First-principles data

1. glassy (Ta2O5)0.426(Ga2O3)0.213(TiO2)0.361: r²SCAN+rVV10 (remark: a learned potential made the glass) vibrational specific heat (harmonic, T = 100 K) 0.154 kJ/(kg K), vibrational specific heat (harmonic, T = 150 K) 0.230 kJ/(kg K), vibrational specific heat (harmonic, T = 200 K) 0.288 kJ/(kg K), vibrational specific heat (harmonic, T = 250 K) 0.333 kJ/(kg K), vibrational specific heat (harmonic, T = 300 K) 0.366 kJ/(kg K), vibrational specific heat (harmonic, T = 400 K) 0.411 kJ/(kg K)